Calculated properties

Sc6RuCo [I4/mmm], (1 0 0) surface, 8.9 Å film | PBEsol | net magnetization 0.09 μB/atom
In3AsSb2 [P1], Mg substituting for In (next to 3 As, 2 In and 1 Sb), 1 in 18 | r2SCAN (remark: doubtful: it includes the strain energy of another functional's geometry) | substitution energy -0.74 eV
Hf2Rh2In [P4/mbm], (1 0 1) surface, 10.3 Å film | r2SCAN | average nearest-neighbor distance ⟨dNN⟩ 2.646 Å | distance between the top and bottom atomic planes of the slab 9.425 Å | min. internuclear distance 2.487 Å
Mn3P, thin (001)-oriented layer, about 9 Å thick, with V for the outermost Mn | PBEsol+DMFT | largest local d moment surviving at long times in the paramagnet 2.238 μB | largest unscreened (instantaneous) d-shell local moment 2.785 μB
Ba2UCuO6 [I4/m], (1 0 0) surface, 8.5 Å film | PBEsol | electron affinity χ 4.41 eV
Sc5IrNi4 [P4/mmm] | PBEsol | density of electronic states g(E) within roughly 0.2 eV on either side of the Fermi level 0.608 states/eV per atom | Voigt–Reuss–Hill shear modulus 51.95 GPa | Hill Young's modulus EH 137.5 GPa | elastic modulus C11 192.8 GPa | elastic modulus C12 96.25 GPa | elastic modulus C13 102.3 GPa
CaO (burnt lime) [P6_3/mmc], (0001) surface, 9.5 Å film | r2SCAN-L | electron affinity χ 1.15 eV [measured: CaO (Fm-3m): electron affinity 0.8 eV (approximate)]
HfSeH2 [R3m], neutral vacant hafnium site, 32-atom cell | r2SCAN (remark: doubtful) | total magnetic moment per cell 0.444 μB | largest on-site spin moment 0.140 μB
Sr2Ag4Te3S [Amm2] | LDA | harmonic mean of the directional hole effective masses 0.501 m₀
VSnS4 [P2_1/c], (0 0 1) surface, 6.2 Å film | vdW-DF-cx | calculated band-gap energy 0.19 eV
Sr2Mg2Zn3AuGa4 [Cm] | PBEsol | atomic volume 20.5 Å³/atom
La2Co5B4 [Fmmm], ruthenium dopant on a cobalt site (site 1 of 3), 1 in 15 | r2SCAN | lattice parameter along the a axis 5.164 Å | lattice parameter b 9.716 Å | lattice parameter c 10.63 Å | avg. dopant–NN distance (4 neighbors) 2.165 Å | ΔV/V (per-atom volumes) 1.365 %
ScW [P4/nmm], (001) surface, 7.5 Å film | MACE-MPA-0 (machine-learned potential) | surface formation energy 0.84 J/m2
BaPdCuSb2 [P4/nmm], neutral copper on the antimony site (5-fold site), 30-atom cell | r2SCAN | density of electronic states g(E) within roughly 0.4 eV on either side of the Fermi level 0.393 states/eV per atom
TaWV2S8 [P-6m2], nitrogen dopant on a sulfur site (site 4 of 4), 1 in 24 | r2SCAN+D3(BJ) | density of electronic states g(E) within roughly 0.4 eV on either side of the Fermi level 0.261 states/eV per atom | degree of spin polarisation around EF -18.44 % | total magnetic moment per cell 8.024 μB | largest on-site spin moment 1.090 μB
Ti3O4 [Fmmm] | LDA | density of electronic states g(E) within roughly 0.4 eV on either side of the Fermi level 0.395 states/eV per atom
Cu3Au-type ScIr3 | SG4 | density of electronic states g(E) within roughly 0.4 eV on either side of the Fermi level 0.939 states/eV per atom
Ta4WTe10 [Cm], Bi substituting for Te (site 5 of 10), 1 in 30 | r2SCAN+rVV10 | lattice parameter along the a axis 6.326 Å | lattice parameter b 3.643 Å | lattice parameter c 35.11 Å | avg. dopant–NN distance (3 neighbors) 2.974 Å | ΔV/V (per-atom volumes) -0.187 %
LaAlTa2O8 [Cm], fluorine dopant on an oxygen site (site 4 of 8), 6.25% F | r2SCAN+D3(BJ) (remark: doubtful) | total magnetic moment per cell 0.333 μB | largest on-site spin moment 0.060 μB
CoPTe [Pca2_1] | GW (G0W0@PBE) | calculated lowest direct bandgap 1.056 eV
NaIrS2 [P-3m1], (11-20) surface, 9.1 Å film | HISS | calculated band-gap energy 1.65 eV
TiMoN2 [P-3m1], (10-10) surface, 4.9 Å film | r2SCAN | average nearest-neighbor distance ⟨dNN⟩ 2.037 Å | distance between the top and bottom atomic planes of the slab 3.696 Å | min. internuclear distance 1.949 Å
Zr4C2NO [R-3m], neutral vacant nitrogen site, 32-atom cell | r2SCAN | density of electronic states g(E) within roughly 0.4 eV on either side of the Fermi level 0.278 states/eV per atom
ordered CsK0.5Rb0.5Te2Se [Cm] | PET-OMAD-S (machine-learned potential) (remark: doubtful: it relaxed to a cell whose proportions differ from the given one's by over 8%) | formation energy -0.71 eV atom⁻¹
Ti3Ir4In [P4/mmm], lead dopant on an indium site, 1 in 4 | PBEsol | density of electronic states g(E) within roughly 0.4 eV on either side of the Fermi level 0.685 states/eV per atom
ScNiSn [F-43m], (110) surface, 8.6 Å film | LDA | calculated band-gap energy 0.00 eV
Ta4NbMo3 [Pmmm] | LDA | density of electronic states g(E) within roughly 0.4 eV on either side of the Fermi level 0.935 states/eV per atom
BaGaAlTe4 [P4/nbm], (1 0 0) surface, 12.6 Å film | HSE06 | calculated lowest direct bandgap 2.211 eV
ordered Ga0.25Al0.75P0.5Sb0.5 [Cm], (0 1 0) surface, 10.3 Å film | PBEsol | electron affinity χ 4.49 eV
Ba2CdB2O6, thin (100)-oriented layer, about 8 Å thick, with Pb for the outermost Ba | HSE12s | electron affinity χ 2.49 eV
ordered Sn0.5Ge0.5 [Cm], neutral hydrogen interstitial, 36-atom cell, Ge-rich | r2SCAN | formation enthalpy 1.26 eV
BaAu2GaAl [P4/nmm], (100) surface, 6.9 Å film | HSE06 | calculated band-gap energy 0.00 eV